First-principles data

When YNi9In2 (P4/mbm) is calculated with r²SCAN, the maximum local moment m_max is 0.64 Bohr magnetons, the net magnetization is 0.00 T, the absolute DOS spin polarization at EF is 0.00 % and the magnetic energy difference ΔE = E_other − EFM (lowest-energy other order) is -9 meV per magnetic atom. When Cu4MgY(010) (Cmmm, orthorhombic) is calculated with r²SCAN, the surface energy σ is 1.29 J m⁻². When Sr2CaAlWN5 (P1) is calculated with r²SCAN, the calculated density is 5.07 g/cm³ and the cohesive energy (E_coh) is 5.29 eV atom⁻¹. When V2Pd3Se8 (Pbam, orthorhombic) is calculated with r²SCAN, the rigidity modulus is 16 GPa and the elastic modulus is 41 GPa. We ran r2SCAN+U+rVV10 on SnCr2O5 (C2/c, monoclinic) and found that its E_form is -2.20 eV atom⁻¹. We ran r2SCAN+rVV10 on GaBi3Te6 (C2/m, monoclinic) and found that its E_form is -0.28 eV atom⁻¹. When arsenic(III) oxide (P21, monoclinic) is calculated with evGW0 from r2SCAN, the Eg^dir (evGW₀) is 6.04 eV. Experimentally, As2O3 (monoclinic, P21/c) has a band gap of 4.0 eV. We ran r²SCAN on Pd3Ni2 (C2/m, monoclinic) and found that its volume is 13.4 Å³/atom. We ran r²SCAN on BaMnFeS4 (C2/m) and found that its volume is 24.6 Å³/atom. When α-quartz-type ferric phosphate (start: r²SCAN) is calculated with G0W0 from r2SCAN, the r2SCAN+G0W0 band gap is 4.51 eV, the minimum direct quasiparticle gap within a single spin channel (G_0W_0, r²SCAN starting point) is 4.53 eV, the CBM spin splitting (G0W0, r²SCAN starting point) is 0.00 eV and the exchange splitting of the valence band maximum from G₀W₀ on top of r²SCAN is 0.00 eV. We ran r²SCAN on Ag7Ti (Fm-3m, cubic) and found that its E_form is 0.12 eV atom⁻¹. We ran r2SCAN+rVV10 on La2WO7 (P21, monoclinic) and found that its net magnetization is 0.00 μ_B/atom. When defect chalcopyrite zinc gallium selenide (I-4, tetragonal) (light: 520, lifetime: 1, gap: HSE06, bands: semilocal, shift: -0.19) is calculated with AMSET (on r2SCAN's bands) (remark: with an input set by hand), the electron mobility in the cell is 305.7 cm²/(V s) and the μp in the cell is 28.4 cm²/(V s). We ran r2SCAN+U on TiScFeO5 (P21/c, monoclinic) and found that its E_form is -2.95 eV atom⁻¹. We ran r²SCAN on Ga8Si (P2/c, monoclinic) and found that its net magnetization is 0.00 μ_B/atom. When stannite ZnAg2SiS4 is calculated with r2SCAN+rVV10, the volume is 20.5 Å³/atom.